DFT results

Within rev-vdW-DF2, CCCHCHO adsorbed on Ir(100) (remark: this method missed its lab check) is found to have a formation energy relative to CH4(g), H2O(g) and H2(g) of 4.17 eV.
Within HSE06 ΔSCF on r2SCAN+rVV10 geometries, a surface Hf atom (bonded to 6 O, and to F of the adsorbate; 1.6 Å below the adsorbate-free surface's top heavy atom; one of 3 alike) beside the adsorbed product of the step WF5* → WF4* + F* (earlier: WF6 dissociates at its bond to F) on pristine (-111) facet of m-HfO2 (adsorbate coverage of 0.76 per nm²) (remark: its lab check passed, but had no case like this; the product may have lower forms; less sure for a transition metal in a compound) is found to have a Hf 4f7/2 core-level shift with respect to the substrate line of 0.25 eV.